Computed values

At the r2SCAN level, a BaRhPdInSn(1 0 0) slab (space group P4/nmm) shows a work function Φ of 3.47 eV.
According to r2SCAN, TaPt₉Sn₂ (space group P3̄m1) has a shear modulus of 74 GPa and a Young's modulus E of 201 GPa.
At the r2SCAN+rVV10 level, the neutral point defect Va(Ag) in Rb₂AgVTe₂Se₂ (space group Fdd2) shows a vacancy-induced change in total magnetic moment of 0.00 μ_B.
According to r2SCAN, Ba4Pt3Si20 (space group Pm-3n) has a cell volume per atom of 20.7 Å^3/atom.
At the r2SCAN level, LaRuGe (space group P2₁/c) shows a shear modulus of 34 GPa and a Young's modulus E of 89 GPa.
According to PBEsol, a Zr₃Ta₂Ga₃C(213̄0) slab (space group P6₃/mcm) has a surface energy γ of 2.22 J/m^2.
According to r2SCAN+rVV10, Hf₂₃N₂₄ (space group R3̄m) has a calculated band gap of 0.00 eV.
According to r2SCAN, Ti₄N₃ (space group Cmmm) has a shear modulus of 127 GPa and a Young's modulus E of 324 GPa.
At the r2SCAN level, PdAuRe₂N₄ (space group Pmmm) shows a crystallographic density D_x of 10.62 g/cc, an energy above the convex hull of competing phases of 340 meV atom⁻¹, a cohesive energy of 4.99 eV/atom and a DOS at E_F of 0.24 per eV per atom.
At the r2SCAN level, Cu₃In₂Sn (space group P6/mmm) shows a formation energy per atom of 0.01 eV/atom.
According to r2SCAN, Cs₂ZnHfS₄ (space group Fddd) has a magnetic moment of 0.00 μB/atom.
According to r2SCAN, LaMgPdGe₂ (space group I4̄m2) has a crystallographic density D_x of 6.79 g/cc, an energy above the convex hull of competing phases of -32 meV atom⁻¹, a cohesive energy of 4.33 eV/atom and a DOS at E_F of 0.27 per eV per atom.
According to LDA, a Ni₅AlP(1 0 1) slab (space group P4/mmm) (no spin) has a work function Φ of 4.73 eV.
According to r2SCAN, Hf₅N₆ (space group C2/m) has a magnetic moment of 0.00 μB/atom.
According to r2SCAN, Al₆AsP₅ (space group Cm) has a r2SCAN high-frequency relative permittivity of 7.47.
According to r2SCAN, BaMgO₂ (space group R3̄m) has a crystallographic density D_x of 5.46 g/cc, an energy above the convex hull of competing phases of 362 meV atom⁻¹ and a cohesive energy of 4.86 eV/atom.
According to r2SCAN, from the Fermi surface, MoBe₂ (space group P6₃/mmc) has a directionally averaged Drude plasma energy of 2.83 eV.
At the HSE06 level, HfNi₁₅Cu₁₄H₁₆ (space group P4) shows a calculated band gap of 0.00 eV.
At the HSE06 with spin-orbit coupling where it matters, at 300 K level, Mg₂ZnO₃ (space group I4/mmm) shows a m*_DOS,e (HSE06) of 0.32 m_0.
At the r2SCAN level, Ta8W7Au6 (space group C2/m) shows a crystallographic density D_x of 18.23 g/cc, an energy above the convex hull of competing phases of 78 meV atom⁻¹, a cohesive energy of 6.70 eV/atom and a DOS at E_F of 0.48 per eV per atom.
According to G0W0 from r2SCAN, Si2Se3S (space group Cm) has a calculated G₀W₀ gap of 3.82 eV.
According to r2SCAN, Ti₁₄Ge₃N₁₂ (space group P6̄m2) has a cell volume per atom of 10.7 Å^3/atom.
At the r2SCAN+rVV10 level, a BC₁₈O₂F₁₅(1 1 0) slab (space group P1̄) shows a VBM depth below vacuum of 6.80 eV.
At the r2SCAN level, Li₂MgNb₄O₈ (space group P2/m) shows a cell volume per atom of 10.3 Å^3/atom.